Calculated properties

## ZrRuSe(100) slab in No. 216
r²SCAN results
work function Φ: 3.4 eV

## ZnFeO2 in Fdd2
HSE results
mean altermagnetic spin-splitting energy calculated with the HSE06 hybrid functional: 0.008 eV